Task: estimate the r²SCAN (CP2K, on a learned potential's structure) result for a Σ = 9 (114) CSL boundary in molybdenum (second configuration) doped interstitially with S at site 2.
Answer: specific resistance 1.213 fΩ m²

Q: What does LDA (SIESTA, unrelaxed, basis: double-ζ polarised, transmission mesh ang: 130) give for the Cu Σ13(510) grain boundary?
A: The specific resistance is 0.1127 fΩ m².